Simulation summary

SiO2-covered Si3N4, Si atom (bonded to 3 N at 1.79 to 2.07 Å; 3.5 Å from the defect's centre; 6.2 Å into the amorphous Si3N4 from the other interface) at an N vacancy (charge -3; 4.6 Å into the amorphous Si3N4 from the interface) in a stack; r²SCAN ΔSCF on HSE06 geometries (remark: atoms' shifts narrowly missed their lab check; one small model of the interface; atoms move off their sites; the frozen core made Si's shifts 12% too large in test molecules; not converged with the cell's size); core-level Si 2p binding-energy shift (relative to the same atom without the defect) -3.28 eV
a-In–Ga–Zn–O with cation ratio In:Ga:Zn = 3:1:1, O atom (bonded to 3 In and 1 Ga; to 3 In without the defect; 2.66 Å from the defect) at an O vacancy holding two H (charge +2; as one H on metal and a hydroxyl; the missing O was bonded to 2 In and 1 Ga; nearest metals Ga at 1.7 Å, In at 2.3 Å, In at 2.9 Å, In at 3.3 Å and Zn at 3.4 Å); LAK on r²SCAN geometries (remark: such values missed their lab check; a learned potential made the glass; includes a lasting rearrangement of the glass); quadrupole coupling C_Q of ¹⁷O 1.80 MHz
Au in #225, Cl bound to a monovacancy, Cl neighboring 12 Au, incl. vacancy formation, μ_Cl from Cl2(g); r2SCAN (remark: not checked against measurements); solution energy (without zero-point energy) 0.96 eV; solution energy (with zero-point energy) 0.97 eV
ZnTe (F-43m) with Al on 6.25% of the Zn sites (1.1×10²¹ cm⁻³), periodic array of neutral dopants, at the undoped r2SCAN+rVV10 lattice, no spin-orbit coupling; TASK on r²SCAN geometries (remark: not checked against measurements; the sampled k-points may miss some valleys); Fermi level above the conduction band edge (undoped host with as many electrons in jellium) 0.592 eV
a-Hf2Si2O5N2, reaction Si-O + H2 → Si-H + H-O of one molecule with one Si-O bond, at one 1.59 Å bond picked as typical, with the attacked Si bonded to 2 O and 2 N, and the leaving O to 1 Si and 1 Hf at an angle of 171° to the bond; transition-state theory on r²SCAN+rVV10 (remark: not checked against measurements; a learned potential made the glass; other bonds change too; the attacked bond doesn't fully break; no tunnelling or back reaction); log10 of the prefactor in s⁻¹ (including the zero-point term, 25 °C) 11.4; log10 of the prefactor in s⁻¹ (including the zero-point term, 400 °C) 11.3; log10 of the prefactor in s⁻¹ (including the zero-point term, 900 °C) 11.2
monoclinic HfO2 in P21/c, In on Hf's site next to Lu on Hf's site, charge -1, spin 1/2, about C1 symmetry, nucleus: Hf with 7 O at 2.05 to 2.21 Å, 2.1 Å from the atom with the most spin; DD-PBE0 on HSE06 geometries (remark: this charge is never the stable one; the isotropic part lacks core polarization); isotropic ¹⁷⁷Hf hyperfine coupling a -21.3 MHz; axial ¹⁷⁷Hf hyperfine coupling b (A∥ = a + 2b) -0.78 MHz
anatase (TiO2), substitutional vanadium on the Ti site, overall spin moment 0 μB when the defect charge is +1, 1 μB when it is 0; DD-r²SCAN (remark: the carrier changes its orbital on the way; from an extrapolated curve; such barriers missed their lab check, and real ones can be far lower); classical capture barrier from the configuration-coordinate curves (electron capture at charge +1) 0.11 eV
free-standing α-PbO2-type (Pbcn) GeO2(100) slab with 6 cation layers, Miller indices referred to a 4.3 × 5.3 × 4.8 Å cell, 1 HF adsorbed per 25 Å² surface cell on each side; one-shot HSE06 on r²SCAN+rVV10 orbitals and geometries (remark: this method missed its lab check; sensitive to the arrangement of H; the k-mesh can miss a band edge); ionisation energy (from the bulk band edge, mean of both faces) 9.94 eV
Zn-doped rutile TiO2 (1 Zn on Ti sites and 1 on interstitial sites per 8 f.u.), lowest-energy configuration in the search, zero-stress geometry, symmetry Cm, a ≤ b along the parent rutile axes; LDA (remark: the same calculation in PBEsol on the r2SCAN+rVV10 structure missed its lab check; functionals give different forms of the rutile cell; the relaxation didn't fully converge); optical permittivity along a 6.81; optical permittivity along b 6.85; optical permittivity along c 7.74
fluorinated α-Al2O3(0001), with 10.2 F per nm², ligand transfer F* + GaCl3 → Cl* + GaFCl2, which hands Cl to a top Al atom (originally bonded to 2 O and 2 F), 1.37 nm² cell; transition-state theory on rev-vdW-DF2//r²SCAN+rVV10 (remark: r2SCAN+rVV10 missed its lab check on barriers; a higher saddle may lie on the way; the products lie above the transition state; the starting site has a lower form); log10 of the rate of crossing the barrier in s⁻¹ (from the gas at 1 Torr, per free site, 150 °C) 4.4; log10 of the rate of crossing the barrier in s⁻¹ (from the gas at 1 Torr, per free site, 250 °C) 3.6; log10 of the rate of crossing the barrier in s⁻¹ (from the gas at 1 Torr, per free site, 350 °C) 3.2; log10 of the rate constant of crossing the barrier in s⁻¹ (from the adsorbed state, 150 °C) 6.5; log10 of the rate constant of crossing the barrier in s⁻¹ (from the adsorbed state, 250 °C) 7.6; log10 of the rate constant of crossing the barrier in s⁻¹ (from the adsorbed state, 350 °C) 8.3
gaseous SiBr4, name: silicon tetrabromide; binary-encounter-Bethe (BEB) theory on G0W0 levels//ωB97X-D3(BJ) (remark: not checked against measurements); electron energy at the peak of the ionization cross section 61 eV
Cl on O's site in amorphous InGaZnO4, at an O site originally bonded to Zn at 1.91 Å, In at 2.16 Å, In at 2.16 Å, In at 2.29 Å, Fermi level at the conduction band minimum, against ½Cl2 and ½O2; HSE06 (remark: a learned potential made the glass; not checked against measurements; one site in one model); formation energy (charge +1) 2.43 eV
a-In-Ga-O (cation ratio In:Ga = 1:5), O atom (neighbours Ga at 1.84 Å (which has 5 O), Ga at 1.88 Å (4 O), Ga at 2.05 Å (4 O); 2.45 Å from the defect) at an O vacancy with one H 2.2 Å away (charge -1; as H on metal; the missing O was bonded to 3 Ga; the metals nearest to the vacant site are Ga at 1.5 Å, Ga at 1.6 Å, Ga at 2.2 Å, In at 3.2 Å and Ga at 3.4 Å); r2SCAN (remark: not checked against measurements; a learned potential made the glass; metals trap two of the electrons, and in HSE06 such forms are almost never as stable as charge +1; without the cell's charged background, about 0.2 eV higher per unit of positive charge; with the core hole its sign may differ); initial-state O 1s binding-energy shift (relative to its element's mean in the defect-free film) -0.07 eV; initial-state O 1s binding-energy shift (relative to the same atom without the defect) -0.73 eV
amorphous Ga-Zn oxide (Ga:Zn = 1:1), O atom (bonded to 2 Ga and 1 Zn; 3.40 Å from the defect) at interstitial H (charge +1; as a hydroxyl; nearest metals Ga at 2.4 Å, Zn at 2.6 Å, Ga at 2.7 Å, Zn at 2.9 Å and Ga at 3.1 Å); LAK on r²SCAN geometries (remark: such values missed their lab check; a learned potential made the glass); quadrupole coupling C_Q of ¹⁷O 4.99 MHz
amorphous In-Ga-Zn oxide (In:Ga:Zn = 1:4:1), O atom (bonded to 1 In, 2 Ga and 1 Zn; to 1 In and 2 Ga without the defect; 2.96 Å from the defect) at an O vacancy holding one H (charge +1; as H on metal; the missing O was bonded to 2 Ga and 1 Zn; nearest metals Zn at 1.6 Å, Ga at 1.7 Å, Ga at 3.1 Å, Ga at 3.1 Å and Ga at 3.3 Å); r2SCAN (remark: not checked against measurements; a learned potential made the glass; without the cell's charged background, about 0.2 eV higher per unit of positive charge; with the core hole its sign may differ); initial-state O 1s binding-energy shift (relative to its element's mean in the defect-free film) -0.45 eV; initial-state O 1s binding-energy shift (relative to the same atom without the defect) -0.17 eV
TaTiN2 in #141, Ag diffusion by exchange with a vacancy, ordered compound, not a random alloy, X_N–V_N pair (X = migrating atom); RPBE on r²SCAN geometries (remark: not checked against measurements); solute-vacancy binding energy (positive if they attract) 0.48 eV